{"compound": "SrCu2GeS4", "space_group": "I-42m", "method": "the study of doping limits (r2SCAN, against HSE06's band edges)", "p-type doping limit above the VBM [eV]": -0.50, "n-type dopability limit below the conduction-band minimum (CBM) [eV]": 1.40}
{"compound": "NaGdIn11Al3F24", "space_group": "Cmmm", "method": "DFT-r2SCAN", "volume per atom [Å3/atom]": 17.1}
{"compound": "corundum Ir2O3", "system": "no spin", "method": "DFT-HSE06", "computed VBM–CBM gap [eV]": 2.66}
{"compound": "LiZnSnSbO6", "space_group": "Pnn2", "method": "r2SCAN+rVV10", "E_f [eV per atom]": -1.85}
{"compound": "Lu2Y2ScGe3", "space_group": "R-3m", "method": "DFT-r2SCAN", "calculated density [g/cm3]": 7.07, "E_hull (compound itself excluded from the hull) [meV/atom]": 21, "cohesive energy (E_coh) [eV per atom]": 4.96, "electronic density of states at the Fermi level N(E_F) [per eV per atom]": 0.48}
{"compound": "wurtzite-derived Zn2SbN3 (310)", "space_group": "Cmc2_1", "method": "r2SCAN+rVV10", "surface energy γ [J m⁻²]": 1.77}
{"compound": "Gd3ErTi4O14", "space_group": "R-3m", "method": "DFT-r2SCAN", "volume per atom [Å3/atom]": 11.8}
{"compound": "Nb3GeC2", "space_group": "P6_3/mmc", "method": "DFT-r2SCAN", "shear modulus μ [GPa]": 105, "elastic modulus [GPa]": 272}
{"compound": "CuGa", "space_group": "Pnma", "method": "DFT-r2SCAN", "calculated density [g/cm3]": 7.89, "E_hull (compound itself excluded from the hull) [meV/atom]": 67, "cohesive energy (E_coh) [eV per atom]": 3.42, "electronic density of states at the Fermi level N(E_F) [per eV per atom]": 0.22}
{"compound": "GaAl2BO6", "space_group": "Pnma", "system": "(121) surface", "method": "DFT-r2SCAN", "surface energy γ [J m⁻²]": 1.65}
{"compound": "Hf3Ti3C2N3", "space_group": "Cm", "method": "DFT-r2SCAN", "volume per atom [Å3/atom]": 11.9}
{"compound": "Zr12CdTlC6Te4", "space_group": "P-6", "method": "DFT-r2SCAN", "E_hull (compound itself excluded from the hull) [meV/atom]": 22, "electronic density of states at the Fermi level N(E_F) [per eV per atom]": 0.19}